Calculated properties

## Y2Se2Te (Immm), (010) surface, 8.4 Å film
SCAN+rVV10 results
electron affinity: 3.59 eV

## CoCl3, nanosheet
PBEsol results
electron affinity: 5.26 eV

## SrCuS2 (Cmcm), (001) surface, 4.5 Å film
PBEsol results
electron affinity: 4.60 eV

## PbSnSSe (R3m), (11-20) surface, 8.4 Å film
r2SCAN results
remark: doubtful: the cells may differ in a second way, such as a distortion that only some of them made, so their differences needn't come from the stated change
electron affinity: 3.36 eV

## BaC2 (C2/c), (010) surface, 7.1 Å film
r2SCAN results
remark: doubtful: the cells may differ in a second way, such as a distortion that only some of them made, so their differences needn't come from the stated change
electron affinity: 1.84 eV

## Ga4Se3S (C2/m, #12), nanosheet, 2L
r²SCAN+rVV10 results
electron affinity: 3.80 eV

## Tl3Na2Br5(110) surface (C2/m, #12), d_slab = 8.4 Å
HSE03 results
electron affinity: 2.34 eV

## Sc2CSe(11-20) surface (R3m, #160), d_slab = 5.6 Å
PBEsol results
electron affinity: 2.84 eV

## TlHCl2 (P21/m, #11), nanosheet, 2L
rVV10 results
electron affinity: 3.65 eV

## Rb2Cs2OAt2(100) surface (I4/mmm, #139), d_slab = 14.2 Å
PBEsol results
electron affinity: 1.95 eV

## Cd3SSe2(010) surface (Cc, #9), d_slab = 19.1 Å
HSE06 results
electron affinity: 4.36 eV

## α-UO3(10-10) surface (P-3m1, #164), d_slab = 19.5 Å
rVV10+U results
electron affinity: 5.80 eV